Co6NiRh (Amm2) by r2SCAN → field gradient Vzz (Ni) -1.00 ×10²¹ V/m², field gradient's asymmetry (Ni) 0.53, quadrupole coupling size (Ni) 3.92 MHz, highest NQR line (Ni) 2.05 MHz, field gradient Vzz (Rh) 1.95 ×10²¹ V/m², field gradient's asymmetry (Rh) 0.45
In1 Mg2 Pt2 (P4/mbm) by r2SCAN → interband ε2 (0.5 eV) 69, interband ε2 (0.75 eV) 72, interband ε2 (1 eV) 68, interband ε2 (1.25 eV) 45, interband ε2 (1.5 eV) 29, interband ε2 (2 eV) 15
Dy1 Ge2 Ru2 (I4/mmm) by r2SCAN → absorption of a small sphere in water (400 to 700 nm) 17 μm²/μm³, absorption of a small sphere in water (700 to 1350 nm) 8.2 μm²/μm³
Br8 Cs1 Tl1 V2 (R-3) by HSE06 → theoretical least direct gap 3.02 eV, theoretical band gap with spin-orbit coupling 2.96 eV
La1 P4 Rh6 (P-6m2) by r2SCAN → mean Bader charge (La) 1.58 e, mean Bader charge (Rh) -0.11 e, mean Bader charge (P) -0.22 e
Hg2IBr (I4mm) by r²SCAN with spin–orbit coupling → valence spin splitting 120 meV, conduction spin splitting 2 meV
Ga1 Ir1 Rh1 Ta1 (I-4m2) by r2SCAN → unscreened plasma energy of free electrons 2.72 eV, least unscreened plasma energy over polarisations 1.80 eV, lowest plasmon 20.64 eV, sunlight absorbed by an opaque piece 47 %, daylight through a 10 nm film 18 %, width of hyperbolic range 0.00 eV
Li3PaPu2Te6 (C2/m) by r²SCAN+rVV10 → theoretical whole band gap of the insulating spin 1.97 eV
O6 Pb1 Rh3 (Cmmm) by HSE06 → sizes of the largest moments within atomic spheres (Rh) 0.33 μB
Al1 Sr4 Zn1 (P4/mmm) by r2SCAN → bulk modulus 19 GPa
N2 Nb1 V4 (C2/m) by r2SCAN → electrons per atom (filled shells, Nb 4d) 4.3, band centre from the Fermi level (filled shells, Nb 4d) -2.07 eV, electrons per atom (filled shells, V 3d) 3.7, band centre from the Fermi level (filled shells, V 3d) -2.45 eV, electrons per atom (filled shells, N 2p) 4.1, band centre from the Fermi level (filled shells, N 2p) -6.49 eV
Br1 Cl1 Tl2 (P4/mmm) by r²SCAN+rVV10 → hole mass (in the ab plane) 0.35 m_e, hole mass (along c) 0.66 m_e
Ba6AsN2Br3 (C2/m) by r²SCAN+rVV10 shifted to the HSE06 gap → refractive index at long wavelengths 2.28, electronic permittivity 5.21, refractive index at 589 nm 2.57, birefringence at long wavelengths 0.052, birefringence at 589 nm 0.116, onset of direct absorption at 1 per μm 2.16 eV
Y4GeSiS2 (I-4m2) by r2SCAN → colour CIELAB (L*) 66, colour CIELAB (a*) 1, colour CIELAB (b*) 0.00, colour CIELAB (C*) 1
N2 Sb1 U2 (I4/mmm) by r2SCAN → reflectance (450 nm) 43 %, reflectance (550 nm) 44 %, reflectance (633 nm) 42 %, reflectance (650 nm) 42 %
B1 O9 W1 Y3 (P63) by r2SCAN → electron mass (in the ab plane) 4.4 m_e, electron mass (along c) 1.7 m_e
Ca1 Cr2 O8 Sc1 (I-4m2) by r²SCAN+U → resistivity times mean free path along worst axis 369 ×10⁻¹⁶ Ω m², spin polarisation of current 100 %
Mn4CoGaN2 (P-6m2) by r2SCAN → bulk modulus 105 GPa
Cu1 Pt1 Rh1 S4 (Imma) by r²SCAN with spin–orbit coupling → r2SCAN gap with the coupling 0.69 eV
Cu1 Ir3 Y4 (P4/mmm) by r2SCAN → width of hyperbolic range 0.00 eV, mean interband ε2 from 800 to 2500 nm 38
B2 Ba1 C2 (I4/mcm) by r²SCAN with spin–orbit coupling → valence spin splitting 0.00 meV, valence spin splitting coefficient α 0.00 eV Å, conduction spin splitting 0.00 meV, conduction spin splitting coefficient α 0.00 eV Å
Pt2CuSi4 (Cc) by r2SCAN → electrons per atom (filled shells, Pt 5d) 8.9, band centre from the Fermi level (filled shells, Pt 5d) -4.85 eV, electrons per atom (filled shells, Cu 3d) 9.7, band centre from the Fermi level (filled shells, Cu 3d) -3.81 eV, electrons per atom (filled shells, Si 3p) 2.7, band centre from the Fermi level (filled shells, Si 3p) -4.08 eV
Nd1 Pt1 (Cmcm) by r2SCAN → unscreened plasma energy of free electrons 5.25 eV, least unscreened plasma energy over polarisations 4.15 eV, lowest plasmon 12.07 eV, sunlight absorbed by an opaque piece 46 %, daylight through a 10 nm film 27 %, width of hyperbolic range 0.00 eV
Ge2 Hf1 Zr1 (Pmc21) by r2SCAN → quadrupole coupling size (Zr) 7.74 MHz, highest NQR line (Zr) 2.27 MHz